Relaxed structures from a DFT study of these cases:
- an O vacancy with 2 N in place of 2 O beside it near the interface of amorphous Al2O3 on β-Ga2O3(-201)
- an O vacancy near the interface of amorphous Al2O3 on β-Ga2O3(-201)

They can include metastable forms and reference structures, such as a clean host or a free molecule. Learned potentials proposed many of the starting structures, and made any amorphous part.

A periodic cell (Al48Ga60N2O159, charge -2), relaxed in r2SCAN:
269
Lattice="10.5862 0 0 0.3246 10.5813 0 0 0 25.3893" pbc="T T T"
Al 0.462 9.94 0.03
Ga 5.973 8.682 0.125
Ga 3.681 6.661 0.222
Ga 9.879 2.256 0.346
Ga 7.829 0.147 0.416
Ga 1.693 4.236 0.452
O 3.382 4.857 0.828
O 5.453 6.939 0.785
O 7.61 9.077 1.033
O 0.986 2.67 1.088
O 0.401 5.518 1.073
O 4.767 9.953 1.108
O 9.596 0.468 1.176
O 3.884 1.911 1.248
O 6.207 4.022 1.17
O 8.393 6.136 1.164
O 6.654 1.435 1.271
O 2.612 7.695 1.289
O 10.493 8.491 1.31
O 1.853 10.429 1.319
O 8.809 3.388 1.406
Ga 6.46 5.882 2.03
Ga 4.344 3.761 2.099
Ga 2.08 1.6 2.24
Ga 8.695 8.024 2.187
Ga 3.218 9.275 2.181
Ga 1.044 7.188 2.26
Ga 5.072 0.791 2.434
Ga 7.274 2.896 2.496
Ga 9.386 4.946 2.485
Ga 10.847 10.111 2.633
O 4.941 5.31 3.132
O 2.763 3.212 3.163
O 7.124 7.361 3.15
O 3.319 0.382 3.307
O 5.507 2.524 3.343
O 9.901 6.714 3.262
O 7.671 4.641 3.36
O 2.084 6.021 3.422
O 4.3 8.177 3.409
O 1.49 8.83 3.414
O 9.262 9.446 3.446
O 0.631 1.077 3.485
O 6.469 10.243 3.498
O 8.342 1.753 3.587
O 10.533 3.918 3.559
Ga 3.789 6.492 3.975
Ga 5.995 8.529 4.031
Ga 1.665 4.355 4.088
Ga 7.801 0.095 4.168
Ga 10.017 2.261 4.166
Ga 9.759 6.881 5.147
Ga 3.199 0.518 5.18
Ga 5.387 2.643 5.218
Ga 7.564 4.778 5.221
Ga 1.378 8.954 5.267
O 4.912 0.943 5.7
O 7.097 3.078 5.72
O 9.282 5.194 5.71
O 0.866 7.262 5.725
O 3.078 9.414 5.727
O 4.224 3.841 5.938
O 1.499 4.483 5.942
O 6.408 5.973 5.935
O 3.67 6.598 5.867
O 8.608 8.061 5.931
O 5.866 8.706 5.896
O 7.697 0.259 5.994
O 2.058 1.719 5.957
O 9.88 2.389 6.003
O 10.789 10.17 5.978
Ga 0.51 1.127 7.016
Ga 8.118 2.032 7.017
Ga 2.684 3.244 6.998
Ga 10.293 4.143 7.007
Ga 4.861 5.381 6.962
Ga 1.902 6.229 6.977
Ga 7.059 7.499 6.98
Ga 4.101 8.35 6.95
Ga 9.229 9.588 7.013
Ga 6.265 10.481 7.003
O 2.527 7.779 7.949
O 9.319 0.776 8.008
O 6.545 1.476 7.953
O 0.921 2.896 8.001
O 8.731 3.579 8.006
O 3.111 5.016 7.992
O 0.35 5.662 8.005
O 5.283 7.125 7.971
O 7.474 9.223 7.985
O 4.702 9.891 7.951
O 1.57 0.043 8.198
O 3.733 2.165 8.191
O 5.91 4.305 8.184
O 8.11 6.402 8.178
O 10.296 8.501 8.191
Ga 3.261 0.491 8.82
Ga 5.403 2.634 8.805
Ga 7.577 4.763 8.825
Ga 9.778 6.85 8.818
Ga 1.39 8.958 8.799
Ga 9.188 0.89 9.887
Ga 0.784 3.024 9.879
Ga 2.992 5.146 9.88
Ga 5.192 7.276 9.857
Ga 7.324 9.41 9.904
O 0.305 1.333 10.384
O 2.488 3.46 10.391
O 4.686 5.602 10.405
O 6.904 7.661 10.372
O 9.082 9.767 10.381
N 5.848 0.078 10.576
O 3.045 0.647 10.643
O 8.037 2.111 10.63
O 5.25 2.876 10.634
O 4.01 8.442 10.619
O 1.262 9.062 10.643
O 10.213 4.213 10.652
O 7.487 4.902 10.671
O 1.839 6.323 10.684
O 9.685 6.964 10.668
Ga 6.391 1.587 11.553
Ga 4.704 10.017 11.609
Ga 1.33 0.272 11.666
Ga 3.479 2.423 11.71
Ga 8.652 3.639 11.688
Ga 5.678 4.559 11.717
Ga 0.262 5.745 11.708
Ga 7.89 6.652 11.726
Ga 2.48 7.875 11.68
Ga 10.088 8.73 11.694
O 1.919 1.82 12.643
O 4.091 3.997 12.649
O 8.515 8.191 12.649
O 10.681 10.291 12.629
O 4.647 1.223 12.717
O 6.905 3.298 12.688
O 6.318 6.092 12.687
O 2.878 9.598 12.678
O 9.114 5.391 12.792
O 0.695 7.503 12.791
O 9.608 2.477 12.855
O 1.268 4.637 12.88
O 5.762 8.985 12.869
O 3.498 6.856 12.959
Ga 8.95 0.761 13.33
Ga 0.712 2.95 13.411
Ga 7.488 9.601 13.354
Ga 2.941 5.167 13.475
Ga 5.21 7.343 13.465
Al 2.817 9.708 14.446
Al 4.704 1.2 14.534
Al 6.876 3.307 14.526
Al 9.142 5.447 14.621
Al 0.574 7.607 14.598
N 6.366 1.667 14.962
O 4.455 10.128 14.98
O 8.543 3.837 15.113
O 0.196 5.944 15.128
O 1.318 0.203 15.174
O 9.149 0.973 15.206
O 0.73 2.895 15.241
O 5.663 4.529 15.183
O 2.18 8.198 15.151
O 2.88 5.036 15.283
O 8.025 6.635 15.322
O 5.334 7.354 15.317
O 7.295 9.41 15.257
O 3.498 2.289 15.359
O 10.017 8.721 15.389
Al 6.432 6.041 15.899
Al 1.867 1.69 16.016
Al 7.331 0.609 16.068
Al 4.089 3.861 16.068
Al 5.597 9.028 16.15
Al 9.645 2.666 16.216
Al 10.519 10.328 16.153
Al 8.463 8.278 16.379
Al 1.36 5.117 16.451
Al 2.361 8.266 16.944
O 0.155 1.337 17.142
O 5.688 0.013 17.163
O 8.067 2.167 17.233
O 10.476 4.152 17.197
O 8.766 10.151 17.216
O 6.768 8.011 17.334
O 3.954 8.989 17.281
O 2.637 4.142 17.443
O 6.931 5.211 17.381
O 1.524 6.751 17.36
O 1.049 9.39 17.474
O 2.636 0.986 17.557
O 5.095 3.509 17.664
O 9.321 7.18 17.695
Al 4.112 0.081 17.931
Al 6.98 3.39 18.088
Al 1.112 0.37 18.274
Al 8.183 5.961 18.34
Al 7.82 0.615 18.73
Al 3.812 4.109 18.71
Al 0.325 7.438 18.657
Al 10.201 4.118 18.918
O 8.454 4.291 19.018
Al 6.645 8.311 19.08
O 6.6 1.937 19.201
O 10.719 5.755 19.558
O 4.348 0.442 19.693
O 4.183 5.555 19.666
O 7.476 6.831 19.713
O 2.116 7.908 19.658
O 4.944 8.348 19.726
O 7.557 9.674 19.675
O 9.134 0.707 19.884
O 0.446 2.894 19.885
O 10.302 8.588 19.922
O 1.164 0.172 19.958
O 3.488 2.953 20.017
Al 3.628 7.176 20.099
Al 5.198 2.062 20.29
Al 1.934 3.079 20.819
Al 1.228 9.104 20.848
Al 9.044 9.635 20.819
Al 4.407 9.708 20.806
Al 10.522 1.286 20.879
O 5.809 3.721 21.008
Al 5.032 5.301 21.345
Al 0.332 5.833 21.296
Al 7.989 6.508 21.372
O 1.667 4.668 21.684
O 9.244 5.254 21.846
O 4.095 6.869 21.8
O 2.91 9.436 21.788
O 8.637 8.046 21.915
O 10.595 10.255 21.917
O 5.38 1.481 22.001
O 1.582 1.833 21.96
O 0.899 7.331 22.015
O 6.417 6.242 22.078
O 5.536 9.322 22.104
O 9.495 2.22 22.245
O 8.138 10.558 22.324
Al 6.156 0.077 22.75
Al 5.607 3.144 22.778
O 4.296 4.431 22.8
Al 5.489 7.642 22.823
Al 8.892 3.75 22.895
Al 9.265 0.647 23.201
Al 2.647 4.763 23.18
O 7.198 3.71 23.511
Al 3.107 9.412 23.567
Al 1.742 1.721 23.679
Al 0.976 7.373 23.742
Al 8.626 8.299 23.658
O 6.92 7.965 23.996
O 3.058 0.533 24.118
O 2.064 3.407 24.162
O 2.191 6.135 24.228
O 9.862 7.048 24.247
O 4.27 8.155 24.198
O 1.529 8.953 24.274
O 0.242 1.028 24.362
O 5.277 2.424 24.428
O 9.758 4.151 24.412
O 9.416 9.729 24.401
O 6.205 10.502 24.512
O 8.261 1.672 24.686
Al 4.496 0.973 25.158
Al 6.83 2.885 25.161
Al 9.586 5.661 25.3

A periodic cell (Al48Ga60N2O159, charge -1, net moment 1 μB), relaxed in r2SCAN:
269
Lattice="10.5862 0 0 0.3246 10.5813 0 0 0 25.3893" pbc="T T T"
Al 0.464 9.931 0.027
Ga 5.973 8.675 0.122
Ga 3.681 6.654 0.218
Ga 9.879 2.25 0.345
Ga 7.83 0.14 0.416
Ga 1.692 4.231 0.445
O 3.381 4.851 0.823
O 5.452 6.935 0.784
O 7.609 9.071 1.032
O 0.986 2.666 1.084
O 0.401 5.512 1.07
O 4.766 9.948 1.103
O 9.595 0.463 1.175
O 3.883 1.906 1.241
O 6.206 4.016 1.163
O 8.391 6.13 1.16
O 6.654 1.429 1.265
O 2.612 7.69 1.284
O 10.492 8.487 1.307
O 1.852 10.424 1.314
O 8.809 3.383 1.403
Ga 6.459 5.878 2.025
Ga 4.343 3.757 2.091
Ga 2.08 1.596 2.233
Ga 8.694 8.02 2.185
Ga 3.217 9.271 2.172
Ga 1.042 7.184 2.251
Ga 5.07 0.787 2.426
Ga 7.272 2.892 2.488
Ga 9.383 4.942 2.479
Ga 10.845 10.108 2.629
O 4.94 5.306 3.129
O 2.763 3.208 3.161
O 7.123 7.357 3.151
O 3.318 0.38 3.301
O 5.506 2.521 3.336
O 9.898 6.712 3.258
O 7.668 4.637 3.355
O 2.079 6.022 3.421
O 4.296 8.179 3.41
O 1.49 8.828 3.409
O 9.26 9.444 3.447
O 0.629 1.074 3.483
O 6.464 10.245 3.501
O 8.335 1.754 3.589
O 10.528 3.919 3.559
Ga 3.787 6.492 3.964
Ga 5.992 8.528 4.024
Ga 1.662 4.353 4.076
Ga 7.798 0.094 4.162
Ga 10.013 2.259 4.156
Ga 9.755 6.884 5.137
Ga 3.195 0.522 5.166
Ga 5.38 2.647 5.202
Ga 7.558 4.779 5.21
Ga 1.377 8.955 5.257
O 4.902 0.952 5.707
O 7.084 3.084 5.729
O 9.272 5.202 5.713
O 0.857 7.27 5.729
O 3.07 9.425 5.737
O 4.221 3.845 5.933
O 1.492 4.488 5.934
O 6.406 5.979 5.927
O 3.664 6.606 5.862
O 8.605 8.063 5.929
O 5.862 8.714 5.896
O 7.689 0.263 5.993
O 2.053 1.72 5.951
O 9.872 2.392 5.996
O 10.786 10.171 5.973
Ga 4.853 5.392 6.941
Ga 4.098 8.358 6.946
Ga 0.503 1.131 6.996
Ga 8.11 2.033 7.01
Ga 2.674 3.253 6.976
Ga 10.286 4.146 6.995
Ga 1.897 6.235 6.966
Ga 7.057 7.501 6.967
Ga 9.228 9.588 6.999
Ga 6.261 10.484 6.993
O 9.316 0.779 8
O 6.539 1.473 7.971
O 0.914 2.9 7.991
O 8.728 3.577 8.009
O 3.106 5.023 7.983
O 0.349 5.66 8.007
O 5.28 7.133 7.965
O 2.527 7.781 7.955
O 7.473 9.225 7.985
O 4.706 9.898 7.968
O 1.552 0.053 8.201
O 3.715 2.18 8.186
O 5.901 4.328 8.179
O 8.102 6.413 8.183
O 10.289 8.507 8.194
Ga 3.243 0.503 8.794
Ga 5.388 2.659 8.765
Ga 7.575 4.77 8.81
Ga 9.777 6.852 8.807
Ga 1.385 8.961 8.789
Ga 5.186 7.279 9.841
Ga 9.2 0.889 9.868
Ga 0.783 3.034 9.858
Ga 2.982 5.157 9.86
Ga 7.349 9.389 9.888
O 0.308 1.347 10.391
O 2.481 3.473 10.389
O 4.673 5.61 10.405
O 6.895 7.655 10.38
O 9.095 9.771 10.379
O 3.068 0.651 10.632
O 8.056 2.104 10.638
O 5.25 2.867 10.609
O 10.214 4.223 10.646
O 4.009 8.442 10.619
O 1.261 9.076 10.641
N 5.909 0.027 10.663
O 7.478 4.895 10.666
O 1.833 6.332 10.679
O 9.676 6.974 10.667
Ga 6.4 1.605 11.514
Ga 4.697 10.004 11.601
Ga 1.33 0.275 11.65
Ga 3.48 2.424 11.681
Ga 8.661 3.648 11.663
Ga 5.672 4.564 11.69
Ga 0.26 5.755 11.696
Ga 7.884 6.655 11.72
Ga 2.476 7.878 11.671
Ga 10.089 8.731 11.681
O 1.93 1.817 12.64
O 4.099 3.989 12.642
O 8.502 8.221 12.644
O 10.656 10.303 12.627
O 4.653 1.228 12.707
O 6.904 3.285 12.676
O 6.32 6.075 12.698
O 2.863 9.604 12.671
O 9.11 5.411 12.782
O 0.686 7.517 12.792
O 9.613 2.501 12.858
O 1.264 4.646 12.872
O 5.722 8.963 12.89
O 3.483 6.853 12.958
Ga 8.982 0.794 13.337
Ga 0.728 2.957 13.397
Ga 7.435 9.573 13.35
Ga 2.94 5.159 13.457
Ga 5.194 7.313 13.473
Al 2.805 9.701 14.437
Al 4.657 1.18 14.494
Al 6.908 3.354 14.487
Al 9.153 5.467 14.607
Al 0.58 7.612 14.601
N 6.397 1.634 14.885
O 4.447 10.124 14.961
O 8.556 3.85 15.082
O 0.203 5.948 15.123
O 1.319 0.21 15.165
O 9.143 0.953 15.204
O 0.739 2.891 15.228
O 5.682 4.496 15.195
O 2.184 8.2 15.159
O 2.885 5.032 15.268
O 8.027 6.639 15.324
O 5.337 7.34 15.326
O 7.304 9.42 15.253
O 3.531 2.285 15.364
O 10.019 8.721 15.4
Al 6.441 6.035 15.908
Al 1.869 1.692 16.014
Al 7.372 0.585 16.088
Al 4.075 3.873 16.08
Al 9.653 2.683 16.208
Al 5.595 9.027 16.15
Al 10.543 10.323 16.156
Al 1.367 5.127 16.446
Al 8.472 8.265 16.394
Al 2.369 8.274 16.958
O 5.681 0.08 17.092
O 0.143 1.346 17.136
O 8.013 2.197 17.128
O 10.486 4.15 17.188
O 8.764 10.153 17.239
O 6.767 8.044 17.339
O 3.971 9.01 17.27
O 2.654 4.145 17.43
O 6.932 5.218 17.392
O 1.527 6.754 17.353
O 1.064 9.413 17.464
O 2.632 1.004 17.552
O 5.101 3.491 17.657
O 9.325 7.167 17.696
Al 4.117 0.105 17.915
Al 6.985 3.382 18.087
Al 1.107 0.389 18.282
Al 8.206 5.935 18.351
Al 3.821 4.094 18.714
Al 0.334 7.415 18.672
Al 7.808 0.554 18.777
Al 10.219 4.095 18.915
O 8.467 4.252 18.995
Al 6.642 8.272 19.099
O 6.621 1.911 19.184
O 10.718 5.735 19.555
O 2.115 7.892 19.64
O 4.371 0.426 19.673
O 4.185 5.541 19.661
O 7.488 6.801 19.717
O 4.94 8.324 19.721
O 7.552 9.639 19.694
O 9.142 0.685 19.886
O 0.463 2.869 19.87
O 10.306 8.573 19.92
O 1.171 0.16 19.959
O 3.494 2.929 20.006
Al 3.623 7.159 20.106
Al 5.214 2.048 20.284
Al 1.944 3.059 20.82
Al 1.234 9.089 20.848
Al 9.054 9.607 20.844
Al 4.415 9.695 20.797
Al 10.529 1.268 20.89
O 5.818 3.705 20.987
Al 5.037 5.284 21.341
Al 0.335 5.813 21.299
Al 7.994 6.489 21.385
O 1.672 4.651 21.675
O 9.247 5.233 21.84
O 4.094 6.848 21.8
O 2.917 9.418 21.776
O 8.644 8.028 21.92
O 10.601 10.234 21.918
O 5.391 1.464 21.988
O 1.581 1.815 21.959
O 0.905 7.315 22.006
O 6.417 6.228 22.076
O 5.544 9.306 22.093
O 9.499 2.204 22.239
O 8.144 10.543 22.32
Al 6.161 0.059 22.748
Al 5.612 3.125 22.77
O 4.297 4.405 22.781
Al 5.488 7.629 22.824
Al 8.895 3.731 22.895
Al 9.266 0.636 23.208
Al 2.653 4.751 23.175
O 7.199 3.696 23.5
Al 3.107 9.401 23.561
Al 1.743 1.71 23.68
Al 0.979 7.362 23.737
Al 8.628 8.285 23.667
O 6.92 7.952 23.994
O 3.059 0.521 24.11
O 2.066 3.397 24.157
O 2.194 6.123 24.22
O 9.866 7.034 24.241
O 4.27 8.146 24.191
O 1.529 8.943 24.266
O 0.242 1.018 24.359
O 5.278 2.41 24.418
O 9.759 4.138 24.409
O 9.416 9.718 24.401
O 6.205 10.489 24.506
O 8.262 1.662 24.679
Al 4.495 0.962 25.153
Al 6.827 2.875 25.156
Al 9.585 5.65 25.297

A periodic cell (Al48Ga60N2O159), relaxed in r2SCAN:
269
Lattice="10.5862 0 0 0.3246 10.5813 0 0 0 25.3893" pbc="T T T"
Al 0.458 9.945 0.026
Ga 5.973 8.683 0.121
Ga 3.676 6.668 0.217
Ga 9.873 2.264 0.343
Ga 7.826 0.148 0.415
Ga 1.684 4.245 0.442
O 3.374 4.865 0.826
O 5.446 6.949 0.792
O 7.601 9.083 1.044
O 0.978 2.681 1.089
O 0.392 5.526 1.077
O 4.765 9.957 1.109
O 9.589 0.474 1.179
O 3.879 1.916 1.243
O 6.202 4.023 1.165
O 8.383 6.14 1.17
O 6.649 1.433 1.273
O 2.611 7.7 1.293
O 10.485 8.5 1.318
O 1.848 10.437 1.318
O 8.81 3.389 1.419
Ga 6.453 5.89 2.027
Ga 4.338 3.766 2.085
Ga 2.075 1.608 2.23
Ga 1.035 7.196 2.25
Ga 8.686 8.034 2.193
Ga 3.214 9.284 2.171
Ga 5.073 0.792 2.421
Ga 7.268 2.898 2.485
Ga 9.375 4.955 2.483
Ga 10.838 10.12 2.631
O 4.935 5.314 3.133
O 2.761 3.217 3.165
O 7.118 7.367 3.169
O 3.318 0.392 3.305
O 5.502 2.528 3.34
O 9.886 6.727 3.271
O 7.66 4.641 3.367
O 2.069 6.04 3.429
O 4.289 8.199 3.431
O 1.489 8.844 3.416
O 0.624 1.086 3.489
O 9.256 9.454 3.468
O 6.453 10.262 3.531
O 8.318 1.769 3.616
O 10.515 3.938 3.575
Ga 3.781 6.505 3.954
Ga 5.988 8.541 4.035
Ga 1.655 4.366 4.065
Ga 7.793 0.104 4.18
Ga 10.005 2.272 4.151
Ga 9.737 6.909 5.144
Ga 3.197 0.534 5.16
Ga 5.373 2.655 5.195
Ga 7.55 4.783 5.215
Ga 1.375 8.973 5.257
O 4.893 0.972 5.746
O 9.255 5.227 5.736
O 0.842 7.293 5.742
O 7.064 3.096 5.773
O 3.063 9.45 5.77
O 4.218 3.856 5.931
O 1.485 4.503 5.929
O 6.405 5.989 5.944
O 3.661 6.623 5.863
O 5.863 8.734 5.925
O 7.675 0.272 6.025
O 2.052 1.728 5.954
O 9.86 2.406 6
O 8.592 8.085 5.971
O 10.777 10.182 5.985
Ga 4.843 5.406 6.927
Ga 0.495 1.149 6.979
Ga 8.098 2.038 7.03
Ga 2.666 3.271 6.956
Ga 10.28 4.155 6.984
Ga 1.894 6.248 6.952
Ga 7.045 7.513 6.988
Ga 4.101 8.37 6.953
Ga 9.226 9.606 7.024
Ga 6.26 10.491 7.01
O 9.314 0.797 8.013
O 0.911 2.912 7.985
O 8.725 3.581 8.028
O 3.103 5.037 7.975
O 0.351 5.662 8.01
O 5.278 7.144 7.978
O 2.535 7.785 7.963
O 4.725 9.907 8.022
O 6.54 1.453 8.059
O 7.454 9.264 8.076
O 1.53 0.069 8.209
O 3.7 2.207 8.187
O 5.884 4.351 8.193
O 8.09 6.436 8.206
O 10.293 8.508 8.192
Ga 3.219 0.523 8.75
Ga 5.373 2.686 8.749
Ga 7.567 4.784 8.793
Ga 9.78 6.853 8.794
Ga 1.386 8.963 8.775
Ga 0.792 3.058 9.842
Ga 2.976 5.174 9.841
Ga 5.181 7.289 9.845
Ga 9.227 0.903 9.874
Ga 7.418 9.381 9.986
O 9.182 9.76 10.347
O 0.339 1.363 10.388
O 2.491 3.487 10.386
O 4.668 5.614 10.411
O 6.881 7.66 10.418
O 3.17 0.632 10.606
O 5.273 2.777 10.612
O 10.22 4.244 10.629
O 1.824 6.36 10.647
O 4.029 8.48 10.619
O 1.281 9.091 10.633
O 8.093 2.074 10.721
O 7.466 4.898 10.654
O 9.662 6.98 10.662
N 6.616 10.401 11.389
Ga 1.381 0.268 11.581
Ga 8.672 3.681 11.638
Ga 2.488 7.881 11.649
Ga 6.426 1.675 11.678
Ga 3.483 2.423 11.666
Ga 5.676 4.566 11.679
Ga 0.261 5.779 11.672
Ga 7.873 6.639 11.736
Ga 10.083 8.7 11.665
Ga 4.67 9.998 11.72
O 1.911 1.823 12.597
O 4.113 3.976 12.626
O 8.468 8.25 12.631
O 10.658 10.295 12.578
O 4.559 1.222 12.725
O 6.923 3.32 12.667
O 6.312 6.044 12.715
O 2.827 9.617 12.665
O 1.283 4.691 12.84
O 9.105 5.415 12.772
O 0.658 7.53 12.782
O 9.704 2.61 12.864
O 3.413 6.811 12.947
O 5.457 8.795 12.996
Ga 7.156 9.421 13.189
Ga 0.831 3.037 13.413
Ga 9.471 0.946 13.487
Ga 2.948 5.124 13.461
Ga 5.101 7.138 13.561
Al 2.793 9.707 14.44
Al 4.696 1.18 14.516
Al 6.912 3.276 14.503
Al 9.148 5.439 14.607
Al 0.583 7.593 14.604
N 6.467 1.539 14.707
O 4.42 10.135 14.979
O 1.274 0.217 15.121
O 8.565 3.818 15.089
O 0.206 5.921 15.109
O 7.266 9.398 15.12
O 9.144 0.921 15.219
O 0.743 2.88 15.231
O 5.693 4.451 15.196
O 2.182 8.199 15.157
O 2.889 5.004 15.263
O 8.015 6.609 15.309
O 3.532 2.275 15.365
O 5.296 7.257 15.389
O 10.016 8.698 15.39
Al 6.447 5.979 15.922
Al 7.291 0.554 16.02
Al 1.872 1.668 16.006
Al 4.081 3.85 16.095
Al 5.57 9 16.129
Al 10.497 10.275 16.225
Al 9.651 2.702 16.268
Al 8.459 8.231 16.358
Al 1.373 5.12 16.459
O 5.678 0.063 17.05
Al 2.369 8.265 16.965
O 0.13 1.331 17.137
O 8.017 2.176 17.139
O 10.49 4.144 17.202
O 8.74 10.131 17.172
O 1.517 6.748 17.342
O 6.778 8.06 17.304
O 3.971 8.996 17.266
O 2.656 4.145 17.434
O 6.945 5.197 17.406
O 2.627 0.981 17.534
O 1.061 9.41 17.465
O 5.1 3.486 17.662
O 9.324 7.152 17.68
Al 4.123 0.093 17.902
Al 6.986 3.371 18.101
Al 1.109 0.39 18.291
Al 8.218 5.923 18.363
Al 7.814 0.573 18.741
Al 3.822 4.096 18.722
Al 0.329 7.409 18.673
Al 10.225 4.094 18.936
O 8.475 4.24 19.005
Al 6.65 8.279 19.077
O 6.615 1.906 19.18
O 10.715 5.738 19.557
O 2.116 7.891 19.622
O 4.372 0.423 19.655
O 4.187 5.546 19.656
O 7.492 6.808 19.707
O 4.948 8.328 19.708
O 7.562 9.65 19.657
O 9.155 0.689 19.851
O 0.474 2.864 19.869
O 10.305 8.575 19.91
O 1.179 0.157 19.962
O 3.491 2.925 20.006
Al 3.627 7.164 20.1
Al 5.209 2.047 20.282
Al 1.947 3.061 20.83
Al 1.233 9.086 20.848
Al 9.05 9.617 20.828
Al 4.418 9.697 20.79
Al 10.528 1.269 20.887
O 5.814 3.707 20.979
Al 5.037 5.289 21.339
Al 0.334 5.821 21.304
Al 7.991 6.5 21.382
O 1.669 4.656 21.676
O 9.246 5.243 21.839
O 4.094 6.855 21.794
O 2.918 9.417 21.77
O 8.64 8.041 21.912
O 10.591 10.241 21.908
O 5.379 1.466 21.985
O 1.577 1.816 21.962
O 0.905 7.328 22.002
O 6.416 6.234 22.071
O 5.545 9.309 22.087
O 9.494 2.212 22.232
O 8.138 10.556 22.307
Al 6.157 0.065 22.746
Al 5.606 3.129 22.765
O 4.293 4.409 22.775
Al 5.487 7.634 22.821
Al 8.89 3.738 22.894
Al 9.259 0.644 23.201
Al 2.651 4.758 23.175
O 7.192 3.703 23.494
Al 3.104 9.407 23.558
Al 1.738 1.717 23.684
Al 0.975 7.372 23.735
Al 8.624 8.294 23.66
O 6.919 7.958 23.994
O 3.054 0.526 24.111
O 2.061 3.406 24.158
O 2.187 6.132 24.22
O 9.861 7.044 24.24
O 4.267 8.151 24.191
O 1.524 8.953 24.266
O 0.234 1.028 24.36
O 5.272 2.417 24.416
O 9.748 4.147 24.416
O 9.407 9.73 24.4
O 6.201 10.495 24.506
O 8.255 1.675 24.683
Al 6.82 2.886 25.149
Al 4.49 0.97 25.15
Al 9.577 5.662 25.3
